Computed values

We ran optPBE-vdW on Hg8Se3STe4 (C2) and found that its formation enthalpy is -0.09 eV/atom.
When the (10-11) facet of BaFe₂H₆ (P6/mmm, no. 191) (12.3 Å thick) is calculated with GAM, the work function φ is 3.45 eV.
When Y2LuScO6 (P-6m2) is calculated with DFT-PBEsol, the hole eff. mass (directional harmonic avg.) is 1.041 m_0, the Hill-averaged shear modulus GH is 68.29 GPa, the polycrystalline Young's modulus (Hill) is 178.8 GPa, the elastic stiffness c11 is 260.1 GPa and the elastic stiffness c12 is 140.9 GPa.
We ran DFT-r2SCAN on UBi₂ (P4/nmm, no. 129) (remark: not the ground state) and found that its magnetic moment per atom is 0.72 Bohr magnetons per atom.
When a sulfur-on-tellurium substitution (S_Te) (site 1 of 2) in La₈GeP₃Te₄ (R-3m, no. 166) (site fraction 1/8) is calculated with DFT-PBEsol, the substitutional energy is -0.89 eV.
We ran optB88-vdW on the neutral gold vacancy (V_Au) in A15 Nb₃Au (periodic cell with 32 atoms) (remark: doubtful: the average over energy may be far from the value at the Fermi level itself, and can even change the other way) and found that its D(E) averaged from about 0.4 eV below to about 0.4 eV above EF is 1.177 states/eV per atom.
We ran DFT-PBEsol on Sc₂MnGaC (C2/m, no. 12) and found that its calculated band gap Eg is 0.00 eV.
When a two-dimensional structure of GaSF (Pnnm, no. 58) (thickness of 3 layers) is calculated with HISS, the calculated band gap Eg is 5.44 eV.
We ran DFT-r2SCAN on neutral hydrogen in an interstitial position (Hᵢ) in ordered Ba₀.₅Sr₁.₅Zn (C2/m, no. 12) (periodic cell with 36 atoms) and found that its D(E) averaged from about 0.4 eV below to about 0.4 eV above EF is 1.093 states/eV per atom.
We ran rev-vdW-DF2 on Sn₄Se₃SC₄N₄F₄ (Pm, no. 6) (remark: doubtful) and found that its hole eff. mass (directional harmonic avg.) is 1.149 m_0.
We ran r2SCAN+rVV10 on a lead-on-tin substitution (Pb_Sn) in Heusler MnCo₂Sn (site fraction 1/8) and found that its D(E) averaged from about 0.4 eV below to about 0.4 eV above EF is 0.550 states/eV per atom, its degree of spin polarisation around EF is -0.91 %, its total magnetization of the cell is 41.77 μ_B and its largest on-site spin moment is 3.472 μ_B.
When Fe₃Ga₂ (R-3m, no. 166) is calculated with DFT-HSE06, the calculated band gap Eg is 0.00 eV.